First-principles data

compound & space group & method & result & expt. \\
\hline
RbSb$_2$O$_4$(PO$_4$) & C2/c & DFT (r2SCAN) & mass per unit volume 4.83 g/cm³; E$_{compound}$ − E$_{competing}$ phases -32 meV/atom; E$_{coh}$ per atom 4.59 eV atom⁻¹ & - \\
MnBe & Pm-3m & DFT (PBEsol) & mass per unit volume 5.53 g/cm³; E$_{compound}$ − E$_{competing}$ phases 168 meV/atom; electronic density of states at the Fermi level N(E$_F$) 0.61 per eV per atom & - \\
Pt$_2$TaO$_6$ & P4$_2$/mnm & DFT (r2SCAN) & mass per unit volume 10.74 g/cm³; E$_{compound}$ − E$_{competing}$ phases 129 meV/atom; E$_{coh}$ per atom 5.45 eV atom⁻¹; electronic density of states at the Fermi level N(E$_F$) 0.13 per eV per atom & - \\
Sc6O5N & P-3m1 & DFT (PBEsol) & mass per unit volume 4.66 g/cm³; E$_{compound}$ − E$_{competing}$ phases 17 meV/atom; electronic density of states at the Fermi level N(E$_F$) 0.36 per eV per atom & - \\
Ta$_2$Ru$_4$ZnSi & P4/mmm & r2SCAN+rVV10 & mass per unit volume 12.63 g/cm³; E$_{compound}$ − E$_{competing}$ phases -101 meV/atom; E$_{coh}$ per atom 6.86 eV atom⁻¹ & - \\
CsHTe & I4/m & r2SCAN+rVV10 & mass per unit volume 4.47 g/cm³; E$_{compound}$ − E$_{competing}$ phases 25 meV/atom; E$_{coh}$ per atom 2.58 eV atom⁻¹ & - \\
PtPo$_7$O$_{16}$ & C2/c & DFT (r2SCAN) & mass per unit volume 9.39 g/cm³; E$_{compound}$ − E$_{competing}$ phases 22 meV/atom; E$_{coh}$ per atom 3.77 eV atom⁻¹ & - \\
PdGaAs & F-43m & DFT (r2SCAN) & mass per unit volume 7.70 g/cm³; E$_{coh}$ per atom 3.57 eV atom⁻¹; electronic density of states at the Fermi level N(E$_F$) 0.316 per eV per atom & - \\
Th2S3-type Ti2O3 & Pnma & r2SCAN+U & mass per unit volume 5.09 g/cm³; E$_{compound}$ − E$_{competing}$ phases 88 meV/atom & Ti2O3 (corundum, R-3c): density 4.49 g/cm³ \\
In$_2$Ti$_5$N$_4$ & P-3m1 & DFT (r2SCAN) & mass per unit volume 6.38 g/cm³; E$_{coh}$ per atom 5.74 eV atom⁻¹; electronic density of states at the Fermi level N(E$_F$) 0.615 per eV per atom & - \\
Ga2Al5 & R-3m & DFT (r2SCAN) & mass per unit volume 3.99 g/cm³; E$_{compound}$ − E$_{competing}$ phases 52 meV/atom; E$_{coh}$ per atom 3.33 eV atom⁻¹; electronic density of states at the Fermi level N(E$_F$) 0.39 per eV per atom & - \\
Rh$_2$IrTe$_3$ & P6$_3$/mmc & r2SCAN+rVV10 & mass per unit volume 10.86 g/cm³; E$_{compound}$ − E$_{competing}$ phases 156 meV/atom; E$_{coh}$ per atom 4.63 eV atom⁻¹; electronic density of states at the Fermi level N(E$_F$) 0.58 per eV per atom & - \\
Sb$_2$O$_2$ClF & P-1 & rev-vdW-DF2 & mass per unit volume 4.74 g/cm³; E$_{compound}$ − E$_{competing}$ phases 20 meV/atom & - \\
SnMo$_5$O$_8$ & P2$_1$/c & DFT (r2SCAN) & mass per unit volume 7.35 g/cm³; E$_{compound}$ − E$_{competing}$ phases 10 meV/atom; E$_{coh}$ per atom 5.67 eV atom⁻¹ & - \\
Be$_2$SeS & P-42c & DFT (r2SCAN) & mass per unit volume 3.39 g/cm³; E$_{compound}$ − E$_{competing}$ phases 13 meV/atom; E$_{coh}$ per atom 4.33 eV atom⁻¹ & - \\
CeTa$_3$S$_6$ & R32 & DFT (r2SCAN) & mass per unit volume 6.90 g/cm³; E$_{compound}$ − E$_{competing}$ phases -63 meV/atom; E$_{coh}$ per atom 6.14 eV atom⁻¹ & - \\